{"compound": "B3 N2 P1", "space_group": "Imm2", "system": "+1.2% biaxial strain in the (100) plane", "method": "SOGGA11", "lowest optical phonon at the zone centre (negative if imaginary) [cm⁻¹]": 347.7}
{"compound": "As4 Ga1 In3", "space_group": "Pmm2", "method": "r2SCAN", "lowest optical phonon at the zone centre (negative if imaginary) [cm⁻¹]": 51.24, "mean lattice thermal conductivity at 300 K [W/(m K)]": 16.68, "mean lattice thermal conductivity at 300 K with a single isotope of each element [W/(m K)]": 16.72, "expt.": "Ga0.25In0.75As (alloy, F-43m): thermal conductivity 0.08 W/(cm K) (polycrystal, 300 K)"}
{"compound": "MgNiO2", "space_group": "I41/amd", "system": "+2% biaxial strain in the (001) plane", "method": "HSE06", "remark": "not the ground state", "lowest optical phonon at the zone centre (negative if imaginary) [cm⁻¹]": 193.7}
{"compound": "Ge1 Pt1 V1", "space_group": "P2₁/m", "system": "+3% biaxial strain in the (100) plane", "method": "PBEsol", "lowest optical phonon at the zone centre (negative if imaginary) [cm⁻¹]": 84.92}